DFT results

Formula  Space group  System  Method  Result  expt.
Th2HgPb5  #55  -  DFT (r2SCAN)  crystallographic density D_x 12.36 g/cm^3; energy relative to competing phases -4 meV/atom; cohesive energy of the solid 3.64 eV/atom; density of states at the Fermi energy 0.69 per eV per atom  -
breyite (CaSiO3)  -  -  DFT (r2SCAN)  crystallographic density D_x 3.08 g/cm^3; energy relative to competing phases 14 meV/atom; cohesive energy of the solid 6.32 eV/atom  density = 2.8 g/cm³ (wollastonite, triclinic, specific gravity)
CdAlAsSe  #160  -  DFT (LDA)  crystallographic density D_x 5.00 g/cm^3; energy relative to competing phases 1 meV/atom  -
CaLa2Zn8  #71  -  r²SCAN+rVV10  crystallographic density D_x 6.17 g/cm^3; energy relative to competing phases 43 meV/atom; cohesive energy of the solid 2.51 eV/atom; density of states at the Fermi energy 0.60 per eV per atom  -
Pd2Sb3Se  #164  -  r²SCAN+rVV10  crystallographic density D_x 8.12 g/cm^3; energy relative to competing phases 135 meV/atom; cohesive energy of the solid 3.60 eV/atom; density of states at the Fermi energy 0.36 per eV per atom  -
BaNb2V2O11  #166  -  DFT (r2SCAN)  crystallographic density D_x 3.96 g/cm^3; energy relative to competing phases -17 meV/atom; cohesive energy of the solid 6.35 eV/atom  -
beta′-MoO3  #14  -  r²SCAN+U  crystallographic density D_x 4.47 g/cm^3; energy relative to competing phases -37 meV/atom  MoO3 (orthorhombic, Pnma): density = 4.69 g/cm³
CaZr2Ir2  #127  -  DFT (r2SCAN)  crystallographic density D_x 9.95 g/cm^3; energy relative to competing phases 122 meV/atom; cohesive energy of the solid 6.20 eV/atom; density of states at the Fermi energy 0.79 per eV per atom  -
Co2P  Pnma  no spin  DFT (r2SCAN)  crystallographic density D_x 7.98 g/cm^3; cohesive energy of the solid 4.64 eV/atom; density of states at the Fermi energy 1.02 per eV per atom  Co2P (C23, Pnma): density = 7.5 g/cm³
yttrium aluminium monoclinic (Y4Al2O9)  -  -  DFT (r2SCAN)  crystallographic density D_x 4.51 g/cm^3; energy relative to competing phases 20 meV/atom; cohesive energy of the solid 6.98 eV/atom  density = 4.497 g/cm³ (ceramic, 99.5% dense, spark plasma sintered at 1800 C, Archimedes)
CuAu-ordered GaAs0.5P0.5  -  -  DFT (r2SCAN)  crystallographic density D_x 4.76 g/cm^3; energy relative to competing phases 8 meV/atom  -
Ba3SiO  #62  -  r²SCAN+rVV10  crystallographic density D_x 4.98 g/cm^3; energy relative to competing phases -32 meV/atom; cohesive energy of the solid 4.31 eV/atom  -
GaAlAsP  #160  -  DFT (r2SCAN)  crystallographic density D_x 3.90 g/cm^3; energy relative to competing phases 32 meV/atom; cohesive energy of the solid 3.74 eV/atom  -
ZnMoO4  P-1  -  r²SCAN+U  crystallographic density D_x 4.34 g/cm^3; energy relative to competing phases 7 meV/atom  density = 4.34 g/cm³
Co8Ni23Os  #123  -  DFT (r2SCAN)  crystallographic density D_x 9.69 g/cm^3; energy relative to competing phases 48 meV/atom; cohesive energy of the solid 4.74 eV/atom; density of states at the Fermi energy 1.14 per eV per atom  -
Ta11V4  #136  -  MS2  crystallographic density D_x 14.56 g/cm^3; density of states at the Fermi energy 0.90 per eV per atom  -